Within the Bethe-Salpeter equation for an X-ray absorption spectrum (on r²SCAN's bands), lithium calcium aluminium fluoride (LiCaAlF6) (No. 163) is found to have a cross-section at the first peak of the Li K edge by the Bethe-Salpeter equation of 6.500 Mb.

Within the Bethe-Salpeter equation for an X-ray absorption spectrum (on r²SCAN's bands), Cs2LiAlF6 (No. 166) is found to have a cross-section at the first peak of the Li K edge by the Bethe-Salpeter equation of 3.000 Mb.